Calculations on intact adsorbed dicobalt hexacarbonyl tert-butylacetylene on bare RuAl(110) surface (surface coverage 1.00 nm⁻²) with r2SCAN on r2SCAN+rVV10 geometries (remark: at best metastable, as a reacted form is lower) yield a work function with the adsorbate of 4.77 eV. With r2SCAN on r2SCAN+rVV10 geometries, we obtain for intact adsorbed Hf(OMe)4 on clean Ru(0001) (surface coverage 0.99 nm⁻²) a work function with the adsorbate of 3.82 eV.